Simulation summary

formula & space group & case & method & remark & result \\
\hline
the gas-phase oxidative addition NbHCp2 + H2 → NbH3Cp2 & - & - & PBE0-D3(BJ)//ωB97X-D3(BJ) & the same calculation in ωB97M-V missed its lab check on transition metals' reaction enthalpies & enthalpy change of the reaction at 298 K -89.8 kJ mol⁻¹ \\
amorphous indium gallium oxide with an atomic In:Ga ratio of 3:1 & - & O atom (bonded to 4 In at 2.07 to 2.25 Å), melt-quench model no. 6, without defects & r²SCAN with semicore states & such values missed their lab check; a learned potential made the glass & C_Q(¹⁷O) 2.83 MHz \\
magnesium monoxide (MgO) & - & substitutional Rh on the Mg site (Rh_Mg), charge 0, spin 1/2, about D4h symmetry, nucleus: Mg with 6 O at 2.09 to 2.13 Å, 2.98 Å from the atom with the most spin, mean of 8 alike & PBEsol on HSE06 geometries & the isotropic part lacks core polarization & isotropic hyperfine constant a(²⁵Mg) 0.45 MHz; ²⁵Mg axial hyperfine parameter b (A∥ = a + 2b) -0.14 MHz \\
tetragonal (P42/nmc) ZrO2 doped with 6.25 at.% Sn (cation basis) & - & film constrained in plane to the (111) net of the polar phase, biaxially strained by -2%, own lowest-energy orientation, alloy modeled by one Zr30Sn2O64 SQS & DFT (PBEsol) & the same calculation in r2SCAN+rVV10 missed its lab check; the tetragonal cell is distorted, and is tetragonal only on average; functionals disagree widely & mean static relative permittivity at constant strain 21.8; static κ normal to the film at fixed strain, fourfold axis about 55° off the film normal 18.3; smallest principal component of the clamped static dielectric tensor 15.3; middle principal static relative permittivity at fixed strain 18.7; maximum principal value of the clamped static dielectric tensor (constant strain) 31.4 \\
pristine surface of amorphous InGaZnO4 & - & intact adsorbed SiMe4, θ = 0.86 nm⁻² & r²SCAN on r²SCAN+rVV10 geometries & one small patch, and a learned potential made the glass & vacuum level with the adsorbate relative to that of the adsorbate-free surface -0.82 eV \\
cubic CdMg3Te4 & P-43m, no. 215 & substitutional As on the Mg site (As_Mg), chemically ordered alloy & r²SCAN+rVV10 & - & number of unpaired electrons (q = +1) 0.0; number of unpaired electrons (q = 0) 1; number of unpaired electrons (q = -1) 0.0; number of unpaired electrons (q = -2) 1; As local moment for q = 0 (PAW sphere) 0.33 μB; As local moment for q = -2 (PAW sphere) 0.33 μB \\
bare monoclinic ZrO2(-111) & - & surface Zr atom (bonded to 6 O, and to O of the adsorbate; 0.8 Å below the adsorbate-free surface's top heavy atom) beside adsorbed atomic O, coverage 0.75 per nm² & PBEsol ΔSCF on r²SCAN+rVV10 geometries & its lab check passed, but had no case like this; less sure for a transition metal in a compound & XPS chemical shift of Zr 3d5/2 from the substrate component -0.10 eV \\
beta-Ga2O3 & C2/m & Hf on Ga's site next to interstitial H, in its lowest form at each charge & DFT (r2SCAN) & not checked against measurements & V_rel (q = 0) 11.8 Å³; slope of the defect formation energy versus biaxial strain in the (001) plane (tensile positive) for charge state 0 -229 meV/%; dE_f/dε (uniaxial stress ∥ [100], tensile ε > 0, q = 0) -65 meV/% \\
amorphous Ta2O5 with 4.7 OH per nm² & - & surface O atom (bonded to 2 Ta, and to Ti of the adsorbate; 3.2 Å below the adsorbate-free surface's top heavy atom) beside the adsorbed product of the step O-H* + O-Ti(NMe2)3* → (O)2Ti(NMe2)2* + HNMe2 (earlier: Ti(NMe2)4 binds at O-H and loses NMe2 as HNMe2), coverage 0.79 per nm² & r²SCAN ΔSCF on r²SCAN+rVV10 geometries & its lab check passed, but had no case like this; one small patch, and a learned potential made the glass; the surface is metastable, as it has a lower form; the product may have lower forms & O 1s BE (vs. E_vac of the adsorbate-free surface, one-point calibration to experiment) 535.18 eV; XPS chemical shift of O 1s from the substrate component -0.05 eV; initial-state part of BE(O 1s) − BE(substrate O 1s) 0.01 eV; final-state term of ΔE_B(O 1s) relative to the substrate peak -0.06 eV \\
cubic platinum (Pt) & Fm-3m, no. 225 & interstitial He atom at a coherent twin interface on the (111) plane & RPBE on r²SCAN geometries & not checked against measurements & minimum segregation energy over the fault sites (E_seg < 0 when bound) -0.525 eV \\
cubic boron nitride (BN) & F-43m, no. 216 & substitutional vanadium on the B site, total magnetic moment 2 μB for q = 0 and 3 μB for q = -1 & DD-r²SCAN & such values missed their lab check & FWHM at 0 K of the luminescence from hole capture by a centre of charge -1 0.54 eV \\
amorphous 2:1:1 indium-gallium-zinc oxide & - & Zn atom (bonded to 4 O; 3.44 Å from the defect) at an O vacancy with one H 3.1 Å away (charge -1; as H on metal; the missing O was bonded to 1 Ga and 2 Zn; the metals nearest to the vacant site are Zn at 1.6 Å, Ga at 1.6 Å, Zn at 2.2 Å, Zn at 2.6 Å and In at 3.3 Å) & LAK on r²SCAN geometries & such values missed their lab check; a learned potential made the glass; the structure isn't a minimum in HSE06; it may ionize in a larger cell; metals trap two of the electrons, and in HSE06 such forms are almost never as stable as charge +1 & zinc-67 quadrupolar coupling C_Q -10.5 MHz \\
tetragonal polymorph of HfO2 (P42/nmc) with 3.12% of its cation sites taken by Sc and 3.12% by P & - & zero pressure, one Hf30ScPO64 SQS & DFT (PBEsol) & not checked against measurements; the tetragonal cell is distorted, and is tetragonal only on average & calculated E_gap (counting any defect levels) 4.47 eV \\
the aqueous oxidation of the Ga-P bond of Ga(OH)2(H2O)-PH2 (a cluster model of GaP) by H2O2 & - & 1 further explicit water, etchant at 1 mol/L, multistep oxidation & LC-ωPBE-D3(BJ)/SMD//B3LYP-D4 & this method missed its lab check; includes the metal's uptake of water; the metal may hold too few waters & ΔG_RC relative to isolated reactants (T = 25 °C) 5.8 kJ mol⁻¹; G_rel of the 1st TS (forming Ga–O bond, 25 °C, zero at separated reactants) 36.8 kJ mol⁻¹; relative Gibbs energy of intermediate 1 (bond intact, new group other than H2O on the metal center, 25 °C, separated reactants = 0) 23.1 kJ mol⁻¹; G(TS2, 3 H transfers) − G(separated reactants) at 25 °C 66.2 kJ mol⁻¹; G(INT2) − G(separated reactants) at 25 °C (bond intact, new non-aqua ligand on the metal) 23.7 kJ mol⁻¹; third-transition-state Gibbs energy measured from the separated reactants, for formation of the P-O bond, breaking of the Ga-P and O-O bonds and transfer of H, 25 °C 120.5 kJ mol⁻¹ \\
acac elimination, SiCl3OC(CH3)(CHC(CH3)(O))* → acac* + SiCl3*, on Sc/Si-terminated ScSi(010) (c < a < b axis convention) & - & acac: acetylacetonate & r²SCAN+rVV10//rev-vdW-DF2 & the same calculation in rev-vdW-DF2 missed its lab check; the path may rise further; it probably has a faster way to split; only an estimate, as no saddle converged & E_TS relative to the gas-phase reactant -3.42 eV \\
hafnium zirconate (HfZrO4) & Pc, no. 7 & W–Y complex (W_Hf–Y_Zr), polar orthorhombic phase, Hf and Zr in alternate (001) planes, charge -1, spin 1, about C1 symmetry, nucleus: W with 7 O at 1.96 to 2.28 Å, part of the defect and with the most spin & PBEsol on HSE06 geometries & transition-metal guests' couplings missed their lab check; the orbital term is left out, and may be large; the isotropic part lacks core polarization & ¹⁸³W anisotropic HFCC (A∥ − A_iso)/2 9.11 MHz \\
reaction SiH3N(CH3)2* → N(CH3)2* + SiH3* on Si-terminated tetragonal MoSi2(112) precovered with 16.9 Si per nm² & - & 1.24 nm² of surface per periodic cell & harmonic transition-state theory on rev-vdW-DF2 & this method missed its lab check on clean surfaces' barriers; the surface itself rearranges; the layer has a lower arrangement that the search missed; the layer rearranges into a lower form than its reference; may be too fast, as any rise to the separated fragments isn't counted & log10 k_fwd (s⁻¹) at 200 °C 7.5; log10 k_fwd (s⁻¹) at 300 °C 8.3; log10 k_fwd (s⁻¹) at 400 °C 8.8 \\
second transition state in the aqueous cleavage of the Si-O bond of Si(OH)F2-OSi(OH)3 (a cluster model of SiO2) by HO2⁻ (keeping its O-O bond) & - & 3 further explicit waters, etchant at 1 mol/L, associative path; at this point: Si-O forms & ωB97M-V/SMD//B3LYP-D4 & - & WBI of the Si–O bond to the leaving group 0.57; IAO atomic charge at the Si centre 1.90 e; partial charge on the leaving oxygen from intrinsic atomic orbital analysis -1.02 e; Si-O WBO (bond being formed) 0.21 \\
the reaction Ni(iPr-dad)2* → Ni(iPr-dad)* + iPr-dad* on Ni/Si-terminated NiSi(111) precovered with 2.6 H per nm² & - & 1.54 nm² cell, iPr-dad: 1,4-diisopropyl-1,4-diazabutadiene & rev-vdW-DF2 & this method missed its lab check on clean surfaces' barriers; the layer rearranges into a higher form than its reference, and a lower one may exist; the clean surface's value is doubtful; DFT didn't follow the whole path; the saddle is mainly another motion than the bond's breaking; it binds differently on the clean surface & TS energy shift, covered minus clean surface, gas-referenced 1.15 eV \\
Y_Ru in a-Ru37Ta37N26 & - & avg. over sites & DFT (r2SCAN) & not checked against measurements; a learned potential made the glass; some hops differ from the host atom's; only 1 site gave a value; sites were chosen for an easy hop of the host's atom & vacancy binding energy, E_b, with a neighbouring Ru vacancy (positive if attractive) 0.28 eV \\
Cu(CH3N(CH3)CH2C(CH3)O)(ads) → Cu(ads) + CH3N(CH3)CH2C(CH3)O(ads) on η2-CuAl(001) (mixed Al/Cu termination, cell axes ordered b < c < a) & - & - & harmonic transition-state theory on optB88-vdW//rev-vdW-DF2 & the same calculation in rev-vdW-DF2 missed its lab check on barriers; the saddle has no imaginary mode on a rigid slab & log10 k_fwd (s⁻¹) at 200 °C 6.8; log10 k_fwd (s⁻¹) at 300 °C 7.8; log10 k_fwd (s⁻¹) at 400 °C 8.5; log10 of the backward rate constant in site⁻¹ s⁻¹ at 300 °C and unit coverages 6.6 \\
one Re atom on free-standing monolayer 1T-TiS2 with two S vacancies, one in each face and as close as they can be & - & - & RPBE on r²SCAN+rVV10 geometries & the same calculation in r2SCAN+rVV10 missed its lab check; includes a lasting relaxation of the sheet; the empty opening is metastable; a lower state that displaces an atom of the sheet isn't counted & binding energy at the most stable site, relative to the free atom (positive = bound) 4.88 eV; relative energy of the deepest site (zero: adatom on pristine sheet) -0.57 eV \\
Y-doped antipolar orthorhombic Pbca HfO2 with 6.25% Y on the cation sites and 1.56% charge-compensating O vacancies on the O sites & - & film constrained in plane to the (111) net of the polar phase, biaxially strained by 0%, own lowest-energy orientation, alloy modeled by one Hf30Y2O63 SQS & HSE06 on r²SCAN+rVV10 geometries & not checked against measurements & offset of the highest occupied level from that of the polar Pca2_1 film, aligned at the anions -0.12 eV; ΔE_C relative to the polar Pca21 film (aligned at the anions) 0.45 eV \\
amorphous indium zinc oxide with an atomic In:Zn ratio of 2:1 & - & O atom (bonded to 4 In; 2.88 Å from the defect) at interstitial H (charge +1; as a hydroxyl; nearest metals Zn at 2.4 Å, In at 2.6 Å, In at 2.7 Å, In at 2.7 Å and Zn at 3.0 Å) & LAK on r²SCAN geometries & such values missed their lab check; a learned potential made the glass; includes a lasting rearrangement of the glass & C_Q(¹⁷O) 2.27 MHz \\
transition state of the gas-phase reaction Ru(C2H5)Cp(CO)2 + Si(O)(OSiH3)2 → Ru(OSi(OSiH3)2(CH2CH3))Cp(CO)2 & - & singlet path, step 2 of 2; second reactant: a molecular model of a silanone, which is an Si=O; surface modeled: silica & ωB97X-D3(BJ) & - & absolute frequency of the imaginary mode 138 1/cm; C···O separation in the additional bonding contact between the reactants 1.44 Å; Mayer bond order for the additional inter-reactant C-O bond 0.68; Hirshfeld charge of the first reactant fragment 0.07 e \\
clean Si0.5Ge0.5(001)-2×1 & - & band of the Si-H stretch of SiH2 bonded to C and Si (2 modes per cell) at the reacting site after the step SiH3CH3(g) → SiH2CH3* + H* (at the two atoms of one dimer (bare Si and bare Si)), 2.5 nm² cell & r²SCAN+rVV10 & not checked against measurements; the product may have lower forms & infrared intensity I_⊥ (per cell, field perpendicular to the surface plane) 19 km/mol \\
4H-carborundum & P63mc, no. 186 & substitutional Cl on the C site complexed with substitutional vanadium on the Si site, on the quasi-cubic site of C and the quasi-cubic site of Si, net spin 2 μB at charge +2 and 3 μB at charge +1 & hybrid DFT (HSE06) & the spin is unsure; such values missed their lab check & FWHM at 0 K of the luminescence from hole capture by a centre of charge +1 0.46 eV \\
RhAl & Pm-3m & Co on Rh's site & PBEsol on r²SCAN geometries & - & atomic magnetic moment of cobalt 0 μB \\
tetragonal (P42/nmc) Hf0.75Zr0.25O2 doped with 6.25 at.% Ti (cation basis) & - & zero pressure, one Hf23Zr7Ti2O64 SQS & DFT (r2SCAN) & not checked against measurements & calculated E_gap (counting any defect levels) 3.91 eV \\
β-Si3N4(0001) with 6.0 NH2 and 6.0 NH per nm² & - & band of the Hf-N stretch of NH bonded to Hf and N (mixed with the rock of NH2 bonded to Hf and Si; one mode per cell) at the reacting site after the step N-HfCl3* + N2H4 → N-HfCl2(NHNH2)* + HCl (earlier: HfCl4 binds at N-H and loses Cl as HCl), 1.5 nm² cell & r²SCAN+rVV10 & such values missed their lab check in r2SCAN+rVV10; the product may have lower forms; less sure, as it couples to atoms that were held & harmonic wavenumber 473 1/cm \\
the reaction Hf(NH2)Cp2Cl* → Hf(NH2)Cp2* + Cl* on Hf/N-terminated HfN(100) & - & - & harmonic transition-state theory on rev-vdW-DF2 & this method missed its lab check on barriers & log10 k_fwd (s⁻¹) at 200 °C 9.9; log10 k_fwd (s⁻¹) at 300 °C 10.3; log10 k_fwd (s⁻¹) at 400 °C 10.7 \\
clean Ir(111) & - & reaction Ti(NMe2)4 → Ti(NMe2)3* + NMe2* (dissociative adsorption), cell cross-section 1.02 nm² parallel to the surface & rev-vdW-DF2//r²SCAN+rVV10 & r2SCAN+rVV10 missed its lab check on barriers; crowded by its periodic images; the saddle may be that of another motion & E_a from the adsorbed state 0.62 eV; E_TS − E(separated reactants) -2.22 eV; activation energy of the reverse reaction 0.50 eV; energetic span δE, max(E_j − E_i) with state j after state i 0.62 eV \\